{"compound": "tetragonal P2S6Zr", "space_group": "P42/m", "system": "arsenic-for-sulfur substitution, crystallographic position 4j, x/a = 0.18, y/b = 0.84, z/c = 0", "method": "hybrid DFT (HSE06)", "(1+/2+) CTL above the VBM [eV]": 0.08, "(1+/2+) CTL below the CBM [eV]": 2.43, "(0/1+) CTL above the VBM [eV]": 1.23, "donor ionization energy (0/1+) [eV]": 1.27, "acceptor ionization energy (1-/0) [eV]": 1.43, "(1-/0) CTL below the CBM [eV]": 1.07}
{"compound": "orthorhombic BiO3Y", "space_group": "Pnma", "system": "oxygen vacancy, 8d: 0.18, 0.57, 0.66", "method": "hybrid DFT (HSE06)", "remark": "further charges may be stable", "(0/2+) CTL above the VBM [eV]": 2.06, "(0/2+) CTL below the CBM [eV]": 1.89}
{"compound": "GdFeO3-type BaS3Zr", "system": "fluorine-for-sulfur substitution, 4c position, (x, y, z) = (0.5, 0.25, 0.56)", "method": "hybrid DFT (HSE06)", "(0/1+) CTL above the VBM [eV]": 1.81, "donor ionization energy (0/1+) [eV]": 0.00}
{"compound": "orthorhombic CuHg2InS4", "space_group": "Pmn21", "system": "tin-for-indium substitution", "method": "hybrid DFT (HSE06)", "(0/1+) CTL above the VBM [eV]": 0.72, "donor ionization energy (0/1+) [eV]": 0.00}
{"compound": "cubic O3SrTi", "space_group": "Pm-3m", "system": "copper-for-strontium substitution", "method": "r2SCAN with HSE06 band edges", "remark": "The perfect crystal gains by a distortion that a defect or a carrier set off in another calculation, so it is probably unstable at 0 K, and these numbers are for the undistorted form", "(0/1+) CTL above the VBM [eV]": 1.35, "donor ionization energy (0/1+) [eV]": 1.99, "acceptor ionization energy (1-/0) [eV]": 2.29, "(1-/0) CTL below the CBM [eV]": 1.04}
{"compound": "monoclinic Bi2O6S", "space_group": "C2/c", "system": "nickel-for-bismuth substitution", "method": "r2SCAN with HSE06 band edges", "remark": "further charges may be stable", "(1+/3+) CTL above the VBM [eV]": 0.07, "(1+/3+) CTL below the CBM [eV]": 3.96, "(0/1+) CTL above the VBM [eV]": 0.53, "donor ionization energy (0/1+) [eV]": 3.51, "acceptor ionization energy (1-/0) [eV]": 1.22, "(1-/0) CTL below the CBM [eV]": 2.82}
{"compound": "orthorhombic HgSe4Zn3", "space_group": "Pmn21", "system": "lithium-for-mercury substitution", "method": "hybrid DFT (HSE06)", "acceptor ionization energy (1-/0) [eV]": 0.06, "(1-/0) CTL below the CBM [eV]": 1.63}
{"compound": "cubic H6Na2Pt", "space_group": "Fm-3m", "system": "strontium-for-sodium substitution", "method": "hybrid DFT (HSE06)", "(0/1+) CTL above the VBM [eV]": 4.48, "donor ionization energy (0/1+) [eV]": 0.13}
{"compound": "triclinic Mg4N4Zr", "space_group": "P-1", "system": "cobalt-for-zirconium substitution", "method": "r2SCAN with HSE06 band edges", "acceptor ionization energy (1-/0) [eV]": 1.64, "(1-/0) CTL below the CBM [eV]": 0.77}
{"compound": "α-Al2O3", "system": "nitrogen-for-oxygen substitution", "method": "hybrid DFT (HSE06)", "remark": "N_O(+4) may not be converged", "(3+/4+) CTL above the VBM [eV]": 0.18, "(3+/4+) CTL below the CBM [eV]": 7.92}
{"compound": "monoclinic B6F2O11Sr3", "space_group": "P21", "system": "oxygen vacancy, Wyckoff position 2a (0.31, 0.02, 0.69)", "method": "hybrid DFT (HSE06)", "remark": "further charges may be stable", "(0/2+) CTL above the VBM [eV]": 3.61, "(0/2+) CTL below the CBM [eV]": 3.63}
{"compound": "tetragonal BeCu2Se4Si", "space_group": "I-42m", "system": "magnesium-for-copper substitution", "method": "hybrid DFT (HSE06)", "(0/1+) CTL above the VBM [eV]": 1.65, "donor ionization energy (0/1+) [eV]": 0.05, "acceptor ionization energy (1-/0) [eV]": 1.66, "(1-/0) CTL below the CBM [eV]": 0.04}
{"compound": "orthorhombic Hg2MgS3", "space_group": "Imm2", "system": "aluminum-for-magnesium substitution", "method": "hybrid DFT (HSE06)", "(0/1+) CTL above the VBM [eV]": 1.53, "donor ionization energy (0/1+) [eV]": 0.01}
{"compound": "Al11O15N", "space_group": "P1", "system": "Al on N's site", "method": "hybrid DFT (HSE06)", "(3+/4+) CTL above the VBM [eV]": 4.19, "(3+/4+) CTL below the CBM [eV]": 1.76, "(2+/3+) CTL above the VBM [eV]": 4.77, "(2+/3+) CTL below the CBM [eV]": 1.18, "(1+/2+) CTL above the VBM [eV]": 4.88, "(1+/2+) CTL below the CBM [eV]": 1.08}
{"compound": "tetragonal AgInS4Zn2", "space_group": "I-42m", "system": "indium on the zinc site", "method": "r2SCAN with HSE06 band edges", "(0/1+) CTL above the VBM [eV]": 2.15, "donor ionization energy (0/1+) [eV]": 0.03}
{"compound": "monoclinic IrP2", "space_group": "P21/c", "system": "oxygen-for-phosphorus substitution, Wyck. 4e, frac. coords [0.34, 0.62, 0.13]", "method": "r2SCAN with HSE06 band edges", "remark": "further charges may be stable", "(0/1+) CTL above the VBM [eV]": 0.78, "donor ionization energy (0/1+) [eV]": 0.39}
{"compound": "rhombohedral I3RhTe6", "space_group": "R-3c", "system": "iodine vacancy", "method": "DD-RSH-CAM", "(0/1+) CTL above the VBM [eV]": 1.03, "donor ionization energy (0/1+) [eV]": 0.43, "acceptor ionization energy (1-/0) [eV]": 1.11, "(1-/0) CTL below the CBM [eV]": 0.36}
{"compound": "Bi6MgO8(SO4)2", "space_group": "C2", "system": "Mg on Bi's site, site 4c at 0.02 0 0.69", "method": "hybrid DFT (HSE06)", "remark": "further charges may be stable", "acceptor ionization energy (1-/0) [eV]": 0.68, "(1-/0) CTL below the CBM [eV]": 3.62}
{"compound": "half-Heusler HfNiSn", "system": "tin vacancy", "method": "r2SCAN with HSE06 band edges", "remark": "further charges may be stable", "(1+/2+) CTL above the VBM [eV]": 0.02, "(1+/2+) CTL below the CBM [eV]": 0.44, "(0/1+) CTL above the VBM [eV]": 0.22, "donor ionization energy (0/1+) [eV]": 0.25}
{"compound": "tetragonal BCuHg2S4", "space_group": "I-4", "system": "lanthanum-for-mercury substitution, 2c position, (x, y, z) = (0, 0.5, 0.25)", "method": "DD-RSH-CAM", "(0/1+) CTL above the VBM [eV]": 1.50, "donor ionization energy (0/1+) [eV]": 0.00}
{"compound": "orthorhombic InO4V", "space_group": "Cmcm", "system": "oxygen vacancy, 8f lattice site located at 0, 0.25, 0.05", "method": "r2SCAN with HSE06 band edges", "remark": "further charges may be stable", "(0/1+) CTL above the VBM [eV]": 2.91, "donor ionization energy (0/1+) [eV]": 1.80, "acceptor ionization energy (1-/0) [eV]": 3.76, "(1-/0) CTL below the CBM [eV]": 0.95}
{"compound": "tetragonal AgO4VZn", "space_group": "I-4", "system": "silver on the zinc site", "method": "r2SCAN with HSE06 band edges", "remark": "further charges may be stable", "acceptor ionization energy (1-/0) [eV]": 1.54, "(1-/0) CTL below the CBM [eV]": 2.22}
{"compound": "monoclinic B2O6TiZn", "space_group": "P21/c", "system": "zinc vacancy", "method": "hybrid DFT (HSE06)", "(1+/2+) CTL above the VBM [eV]": 0.77, "(1+/2+) CTL below the CBM [eV]": 3.61}
{"compound": "BiMgVO5", "space_group": "P21/c", "system": "O vacancy, site 4e at 0.24 0.03 0.98", "method": "DD-RSH-CAM", "remark": "further charges may be stable", "(0/2+) CTL above the VBM [eV]": 3.34, "(0/2+) CTL below the CBM [eV]": 2.30}